monazite neodymium phosphate by r2SCAN meta-GGA -> ρ_calc 5.40 g cm⁻³, E_hull (compound itself excluded from the hull) -174 meV atom⁻¹ [experiment: density = 5.43 g/cm³ (monazite, natural mineral, calculated from cell)]
SnSi3 (C2) by r2SCAN meta-GGA -> ρ_calc 3.50 g cm⁻³, E_hull (compound itself excluded from the hull) 54 meV atom⁻¹, cohesive energy 4.26 eV per atom, DOS(EF) 0.05 per eV per atom